When a free-standing (111) film of 6 cation layers cut from polar orthorhombic (Pca21) HfO2 (polar axis c, with 1 × (OH⁻ added on the positive face and H⁺ added on the negative face), doped with 1 Ti for Hf per 45 Å² cell, dopants in the outermost cation layer at the polarization's negative face) is calculated with one-shot HSE06 on r2SCAN+rVV10 orbitals and geometries (remark: the same calculation in r2SCAN+rVV10 missed its lab check), the segregation energy relative to the slab center (negative = favorable) is -0.284 eV per Ti.